DFT results

Al(CH2CHCH2)I2 adsorbed on Al/Ir-terminated IrAl(110) by rev-vdW-DF2 -> shortest bond from adsorbate Al to surface Ir 2.38 Å, shortest bond from adsorbate Al to surface Al 3.12 Å, shortest bond from adsorbate C to surface Ir 2.25 Å, shortest bond from adsorbate I to surface Ir 2.78 Å, Al-C bond length within the adsorbate 1.99 Å, longest C-C bond length within the adsorbate 1.50 Å